According to r2SCAN+rVV10, the band of the symmetric C-H stretch of CH2 bonded to C and O (mixed with the symmetric C-H stretch of CH3 bonded to C; one mode per cell) at the reacting site after the step O-H* + SiMe3(OEt) → O-SiMe2(OEt)* + CH4 on amorphous SiO2 with 4.1 OH per nm² (1.5 nm² cell) (remark: one small patch, and a learned potential made the glass; the product may have lower forms) has an average length of the stretching bonds of 1.095 Å, a Cartesian spring constant between the bonded atoms along the internuclear axis of 29.1 eV/Å² and a participation of the named motion in the band of 68 %.